Task: estimate the r2SCAN+rVV10 with HSE06 band edges result for LuMg (100)/SrS (100) (remark: this method failed a lab check: a barrier's change between two metals on one substrate).
Answer: n-type Schottky barrier 0.20 eV and p-type Schottky barrier 3.21 eV